Q: What does ωB97M-V//r2SCAN+rVV10 give for tricarbonyl(trimethylenemethane)ruthenium adsorbed on Si-CH3-terminated amorphous SiO2 (4.1 groups per nm²) (supercell area of 1.45 nm²) (remark: not checked against measurements; one patch of a glass that a learned potential made; the slab may have a lower form)?
A: The molecular adsorption energy, E(surface + molecule) − E(surface) − E(molecule) is -0.58 eV.

Task: estimate the rev-vdW-DF2 result for SiI2_ads → SiI_ads + I_ads on silicon-terminated NbSi2(10-12).
Answer: I-Si separation at the saddle point for the dissociating bond 2.88 Å, modulus of the imaginary harmonic frequency of the transition structure on a rigid slab 33 1/cm, net Bader charge of the adsorbate at the transition state -0.37 e and ZPVE correction to the forward barrier height -0.01 eV

Q: What does r2SCAN ΔSCF on r2SCAN+rVV10 geometries give for an N atom (in C2H6N; bonded to 2 C, and to Al and Ru of the surface) of reacted Sn(NMe2)4 (split into C6H18N3Sn (on Al and Ru) and C2H6N (on Al and Ru)) on clean (110) surface of RuAl (surface concentration Γ = 1.00 nm⁻²) (remark: its lab check passed, but had no case like this; other products may be lower)?
A: The BE(N 1s) relative to the Fermi edge with single-line experimental calibration is 398.18 eV.

Q: What does B2GP-PLYP-D3(BJ)//ωB97X-D3(BJ) give for the gas-phase dissociative electron attachment e⁻ + SiI(NMe2)3 → SiI(NMe2)2 + NMe2⁻ (remark: not checked against measurements)?
A: The thermochemical reaction threshold ΔE(0 K) is 3.62 eV.

Q: What does TASK give for H_i near the m-HfO2(001)/a-SiO2 interface (inside the monoclinic HfO2 layer, 5.6 Å away from interface 2, 1-fold coordinated by O at charge +1 and 3-fold by Hf at charge -1) (remark: one site in one model; a metastable level in HSE06; the H stays a proton, with its electrons on the stack's own atoms; the same calculation in HSE06 missed its lab check)?
A: The defect level (+1/0) measured from the valence band edge of monoclinic HfO2 is 5.17 eV.

Task: estimate the B3LYP-D4/C-PCM with no outer waters result for aqueous [Co(CH3O3S)(H2O)5]⁺ (octahedral, quartet, ligand bound by 1 sulfuryl O; ligand, in any protonation state: methanesulfonate).
Answer: bond length from Co to the ligand's sulfuryl O 2.118 Å, length of the shortest Co–OH₂ bond 2.117 Å and largest Co–Ow bond distance 2.128 Å

Task: estimate the r2SCAN result for Mo(110)/bcc-Ta(110) (coincidence interface, interfacial solute: N) (Γ = 1/0.63 atoms/nm², 9:8 interface supercell, twisted by 19.5°, Ta lattice strained 1.1% and 1.1%) (remark: this method missed its lab check; an idealized interface, with no sites tried inside the Ta; an atom of the conductor has entered the other material).
Answer: Rice-Wang ΔW_sep per solute, solute retained on the cleaved Mo surface (< 0 embrittling) -0.28 eV and Δ(2γ_int), solute on the Mo fracture surface -0.07 J m-2

Q: What does r2SCAN ΔSCF give for an interstitial hydrogen atom neighboring gallium substituting for tin (H_i–Ga_Sn) in rutile tin(IV) oxide (charge 0, atom: O with 1 H at 0.98 Å, 2 Sn at 2.17 Å and 1 Ga at 2.24 Å, 1.0 Å from the defect) (remark: such values missed their lab check)?
A: The O 1s core-electron binding energy shift (ΔCEBE) relative to the pristine lattice is 1.84 eV, the initial-state term of ΔEB(O 1s) (defective minus perfect crystal) is 1.39 eV and the final-state contribution to the O 1s core-level shift relative to the perfect crystal is 0.45 eV.

Q: What does optB88-vdW//rev-vdW-DF2 give for the reaction Al(N(CH3)2)(acac)* → Al(N(CH3)2)* + acac* on Al/Co-terminated CoAl(110) (acac: acetylacetonate) (remark: the same calculation in rev-vdW-DF2 missed its lab check; DFT didn't follow the whole path)?
A: The transition-state energy relative to the adsorbed reactant is 1.19 eV.

Q: What does HSE06 give for Rh on La's site in hexagonal La2O3 (P-3m1) (remark: less sure for a partly filled d or f shell; r2SCAN misplaces the host's 4f levels; the host's gap may be too narrow)?
A: The (2+/5+) thermodynamic transition level above the valence band edge is 0.75 eV, the (2+/5+) thermodynamic transition level below the conduction band edge is 4.52 eV, the (0/2+) thermodynamic transition level above the valence band edge is 1.32 eV, the (0/2+) thermodynamic transition level below the conduction band edge is 3.96 eV, the (−/0) thermodynamic transition level above the valence band edge is 2.19 eV and the (−/0) thermodynamic transition level below the conduction band edge is 3.09 eV.

Q: What does LDA give for polar orthorhombic (Pca21) HfO2 with uncompensated vacancies on 1.56% of the O sites ((001) film at 0% biaxial strain, Hf32O63 cell) (remark: not checked against measurements)?
A: The cell length a is 5.181 Å, the b is 4.976 Å and the lattice constant c is 4.987 Å.

Task: estimate the transition-state theory on r2SCAN+rVV10 result for the reaction [C2H5O]* + Ru(EtCp)2 → EtCp* + [C2H5O]Ru(EtCp) (Ru(EtCp)2 = bis(ethylcyclopentadienyl)ruthenium) at a full inhibitor layer of ethanol (bound by EtOH → C2H5O* + ½ H2; 4.7 per nm²) on clean (111) surface of copper (cell footprint 1.48 nm², gas pressure set to 10 Pa) (remark: not checked against measurements; from a constrained structure, not a true saddle; with estimated vibrations).
Answer: log10 of the prefactor of the reaction from the adsorbed state in s⁻¹ at 250 °C 13.9 and log10 of the rate constant from the adsorbed state in s⁻¹ at 250 °C -8.7